Simulation summary

Within DFT (PBEsol), the (010) surface of CuBSSe (Cc) (3.6 Å film) is found to have a surface energy of 0.30 J/m².
Within PET-MAD-S 1.6 (machine-learned potential), the Mg₂LaAu₄Zn (10-10) surface (R-3m) (6.5 Å thick film) is found to have a surface energy of 1.11 J/m².
Within DFT (r2SCAN), the Pd₂NiAu (11-20) surface (R-3m) (5.5 Å thick film) is found to have a surface energy of 1.64 J/m².
Within SG4, the (10-10) surface of CaBi (P63/mmc) (8.4 Å film) (remark: doubtful: it includes the strain energy of another functional's geometry) is found to have a surface energy of 0.53 J/m².
The (10-11) surface of hcp Al (P63/mmc) (6.5 Å film) was studied in hybrid DFT (HSE06) (remark: doubtful: it includes the strain energy of another functional's geometry), where its surface energy equals 0.85 J/m². When Al (fcc, Fm-3m) is measured, the mean surface energy is 1.169 J/m² (polycrystal, ultrasonic measurement).
the Pb₂Sn₂SeTe₃ (1 0 0) surface (C2/m) (14.5 Å thick film) was studied in hybrid DFT (HSE06) (remark: doubtful: it includes the strain energy of another functional's geometry), where its surface energy equals 0.29 J/m².
Within SevenNet-l3i5 (machine-learned potential), the Sc₄RhNi₂ (0001) surface (R-3m) (7.2 Å thick film) is found to have a surface energy of 0.63 J/m².
Within hybrid DFT (HSE06), the In₂GaP₂As (0 1 0) surface (Cm) (6.1 Å thick film) is found to have a surface energy of 0.69 J/m².
Within DFT (r2SCAN), the InAl₂As₃ (1 1 0) surface (Cmc2₁) (12.3 Å thick film) is found to have a surface energy of 0.66 J/m².
Within DFT-LDA, the (100) surface of YFe2GeP (I4mm) (5.8 Å film) (remark: doubtful) is found to have a surface energy of 2.52 J/m².
Within PET-OMat-S (machine-learned potential), the Mg₃IrCu (1 1 0) surface (Cmcm) (8.6 Å thick film) is found to have a surface energy of 1.10 J/m².
Within hybrid DFT (HSE06), the HfCuSi₂ (1 0 0) surface (P4/nmm) (3.7 Å thick film) (remark: doubtful: it includes the strain energy of another functional's geometry) is found to have a surface energy of 1.67 J/m².
the SrNiF₆ (11-20) surface (R-3m) (7.1 Å thick film) was studied in PET-OMAD-S (machine-learned potential), where its surface energy equals 0.18 J/m².
The (100) surface of Zr3CP (Cmcm) (6.9 Å film) was studied in DFT (r2SCAN), where its surface energy equals 2.52 J/m².
The (110) surface of MnRh2Ga (Fm-3m) (6.3 Å film) was studied in HISS (remark: doubtful: it includes the strain energy of another functional's geometry), where its surface energy equals 1.94 J/m².
Within DFT (r2SCAN), the (100) surface of BaCu2Si (Pmmn) (6.2 Å film) is found to have a surface energy of 0.90 J/m².
Within DFT (PBEsol), the La₂Pd₆P (0001) surface (R-3m) (11.3 Å thick film) is found to have a surface energy of 1.11 J/m².
the BaLaAu₄ (11-20) surface (P6/mmm) (7.1 Å thick film) was studied in SOGGA (remark: doubtful: it includes the strain energy of another functional's geometry), where its surface energy equals 0.95 J/m².
Within r2SCAN+D3(BJ)-ATM, the KInGe₂O₆ (0 0 1) surface (C2/c) (5.4 Å thick film) is found to have a surface energy of 1.17 J/m².
Within HSE12s, the (11-20) surface of Mn4AuC2As (P-6m2) (7.4 Å film) (remark: doubtful: it includes the strain energy of another functional's geometry) is found to have a surface energy of 0.73 J/m².
the Nb₂CN (11-20) surface (P-6m2) (7.5 Å thick film) was studied in DFT (PBEsol), where its surface energy equals 3.31 J/m².
Within HISS, the (11-20) surface of CdAlSbS (R3m) (6.4 Å film) (remark: doubtful: it includes the strain energy of another functional's geometry) is found to have a surface energy of 0.53 J/m².
the Cu₂CdGeSeTe₃ (0 1 0) surface (Cm) (4.3 Å thick film) was studied in DFT (PBEsol), where its surface energy equals 0.42 J/m².
Within PET-OMat-S (machine-learned potential), the Pd₃Ag₂Sn (0 1 0) surface (Cmmm) (6.1 Å thick film) is found to have a surface energy of 1.11 J/m².